SiO2(101) (α-cristobalite) with a surface hydroxyl density of 4.9 nm⁻² in the form of single silanols, etch step (*NH)(*O)2SiF + H(g) → (*O)2SiHF + *NH• (H• breaking the Si-N back bond, from the Si side; NH in place of one of the site's O neighbours), 1.63 nm² surface cell / ωB97M-V//r2SCAN+rVV10 with a CCSD(T) cluster correction (remark: this method missed its lab check on barriers; semilocal DFT tends to lower or remove radicals' barriers; the saddle may be that of another motion) / activation barrier (from the adsorbed state) 1.71 eV / transition-state energy (relative to the separated reactants) 1.70 eV / overall barrier (largest rise from any state to a later one) 1.72 eV
Si(100)-(2×1) passivated with one F per dimer atom (two per dimer), etch step (*Ge)2(*GeF)SiF → the surface without it + SiF2(g) (SiF2 leaving, with its neighbour's F; Ge in place of three of the site's Si neighbours), 1.18 nm² surface cell / HSE06-D3(BJ)//r2SCAN+rVV10 (remark: r2SCAN+rVV10 missed its lab check on barriers; for the first to leave a perfect terrace; the products lie above the transition state; the saddle covers only part of the step) / activation barrier 2.58 eV / overall barrier (largest rise from any state to a later one, desorption included) 3.17 eV